Calculated properties

FeRuY2Si2 (space group P-4m2, #115), Pb_{Si} defect, 1 out of 8
functional: r²SCAN
lattice parameter a: 4.168 Å
c: 6.565 Å
average of the 4 shortest interatomic distances from the doping site: 2.686 Å
per-atom volume change ΔV/V0: 3.219 %

InPtRh2 (space group I4/mmm, #139), Ag_{In} defect, 1 out of 8
functional: r²SCAN
lattice parameter a: 4.013 Å
c: 7.648 Å
average of the 12 shortest interatomic distances from the doping site: 2.788 Å
per-atom volume change ΔV/V0: -0.494 %

AlZnIr2, (110) slab, around 13 Å in thickness
functional: PBEsol
lattice parameter a: 4.227 Å
cell length b: 5.977 Å
average nearest-neighbor distance: 2.560 Å
z_max − z_min of the atomic positions: 10.99 Å

AlCo8Nb3 (space group P3m1, #156)
functional: PBEsol
lattice parameter a: 4.682 Å
c: 7.610 Å